Q: What does the study of a defect (r2SCAN, against HSE06's band edges) give for a Br_i center in O7 P2 Si1 (P63/m, No. 176)?
A: The defect formation enthalpy at mid-gap E_F under the growth conditions most favourable to the defect is 3.70 eV and the interstitial formation energy at mid-gap (elemental reference) is 2.62 eV.